| compound | symmetry | functional | orbital-resolved DOS at E_F for Sr 4d (eV⁻¹ per Sr atom) | orbital-resolved DOS at E_F for Fe 3d (eV⁻¹ per Fe atom) | orbital-resolved DOS at E_F for Rh 4d (eV⁻¹ per Rh atom) | orbital-resolved DOS at E_F for O 2p (eV⁻¹ per O atom) |
|---|---|---|---|---|---|---|
| rhombohedral Sr2FeRhO6 | #148 | r²SCAN+U | 0.041 | 0.097 | 1.33 | 0.21 |